Within OFR2, a Sc substitutional on Hf in CuHfInNi in F4̄3m, #216 (1 of 8 replaced) (remark: doubtful: it includes the strain energy of another functional's geometry) is found to have a substitutional energy of -0.26 eV.